DFT results

Formula	Space group	Theory	Result
InTe4Y2	Fd-3m	r²SCAN+rVV10	shortest In–Te distance 2.90 Å; shortest Y–Te distance 3.07 Å
Bi2GeZr5	Pbam	r2SCAN meta-GGA	ΔH_f -0.5 eV per atom
Hf2NNbZr	P4/mmm	r2SCAN meta-GGA	small-sphere absorption in water over the 400–700 nm range 15 μm²/μm³; small-sphere absorption in water over the 700–1350 nm range 4.3 μm²/μm³
I4O2Rb2U	C2/m	r²SCAN shifted to the HSE06 gap + spin-orbit coupling	RI at 589 nm (vibration direction 35° from a) 1.83; refractive index n for 589 nm light polarised at 43° to the c axis 2.17; n_b(589 nm) 2.25
CeNpPSe	R3m	r2SCAN meta-GGA	absolute value of the spin moment μ_S at the Ce site (SOC included) 0.95 Bohr magnetons; absolute value of the spin moment μ_S at the Np site (SOC included) 3.54 Bohr magnetons
V3O5F	P2/m	r²SCAN+U	⟨V_Bader⟩(V) 7.2 Å^3; ⟨V_Bader⟩(O) 11.8 Å^3; ⟨V_Bader⟩(F) 11.4 Å^3
AlGa2La2	P4/mbm	r2SCAN meta-GGA	small-sphere absorption in water over the 400–700 nm range 15 μm²/μm³; small-sphere absorption in water over the 700–1350 nm range 4.2 μm²/μm³
La3Ni2Ru	P4/mmm	r2SCAN meta-GGA	⟨V_Bader⟩(La) 21.7 Å^3; ⟨V_Bader⟩(Ni) 21.4 Å^3; ⟨V_Bader⟩(Ru) 24.9 Å^3